Calculated properties

Compound; Symmetry; System; Theory; Remark; ΔEf [eV atom⁻¹]
ordered Zn0.375Hg0.625S; Pm, monoclinic; -; HSE06 hybrid DFT; -; -0.5
Sb2SSe2; R3m, rhombohedral; -; r²SCAN+D3(BJ); -; -0.3
Ir5CoNi2; I4/mmm, tetragonal; -; DFT (PBEsol); -; 0.1
Nb4MnCrB4; P4/m, tetragonal; -; r2SCAN meta-GGA; -; -0.6
Pd4Ag3Sn2; C2/m, monoclinic; -; r2SCAN meta-GGA; doubtful: it includes the strain energy of another functional's geometry; -0.3
Zn3SiO; Imma, orthorhombic; -; r2SCAN meta-GGA; -; -0.3
TiMoCN; R3m, rhombohedral; -; SevenNet-0 (machine-learned potential); -; -0.8
BaTiP2; R-3m; -; r2SCAN meta-GGA; -; -1.1
MnCo2B4; Immm, orthorhombic; -; HSE06 hybrid DFT; doubtful; -0.1
KTaF6; R-3m, rhombohedral; -; DFT (PBEsol); -; -3.2
C8H6CrS4; P-1, triclinic; -; DFT-LDA; doubtful: it includes the strain energy of another functional's geometry; 0.3
Pt3S2Se2Te2; P3m1, trigonal; -; DFT-LDA; doubtful: it includes the strain energy of another functional's geometry; -0.4
BaSrCa2P2O; I4mm, tetragonal; -; r2SCAN meta-GGA; -; -1.9
TiCu3Al2; P6_3/mmc, hexagonal; -; GAM; -; -0.2
ZrCoGa2; Cmcm; -; DFT (PBEsol); -; -0.6
In6Al2Sb3As5; R3m; -; AM05; doubtful: it includes the strain energy of another functional's geometry; -0.2
MoIrCo6; P4/mmm, tetragonal; -; SOGGA; -; 0.0
Na2LaYS4; P2/m, monoclinic; -; SevenNet-0 (machine-learned potential); -; -1.9
Ga2AlP3; Cm, monoclinic; Cm-ordered, unlike-pair fraction 44%; PBEsol+D3(BJ); -; -0.4
VMoPd10; C2/m, monoclinic; -; PET-OMat-S (machine-learned potential); -; -0.2
LiPbCoH6; P3m1; -; DFT (PBEsol); -; -0.1
La3RhTe2; I4/mmm, tetragonal; -; PET-OMat-S (machine-learned potential); -; -1.3
Ba3Tl2O6; I4/mmm, tetragonal; -; LAK; -; -2.0
Cd2Al2SiGeO8F2; C2; -; HSE06 hybrid DFT; -; -2.5
ZnGa2SnO6; R3, rhombohedral; -; AM05; doubtful: it includes the strain energy of another functional's geometry; -1.8
Zr2Ga3; Cmcm, orthorhombic; -; DFT-LDA; doubtful: it includes the strain energy of another functional's geometry; -0.6
DyCoAl2; Cmcm, orthorhombic; -; MACE-MPA-0 (machine-learned potential); -; -0.6
Al2HfVN4; R3m, rhombohedral; -; PET-OMat-S (machine-learned potential); -; -1.3
SrCaS4; P4/nbm; -; PET-OMAD-S (machine-learned potential); -; -1.5
Co4NiAl5; P4/mmm; -; DFT (PBEsol); -; -0.6
C12H10I2ZnN2O4; P-1, triclinic; -; DFT-LDA; doubtful: it includes the strain energy of another functional's geometry; -0.4
Hf5Pt4Au; P4/mmm; -; HSE06 hybrid DFT; -; -0.9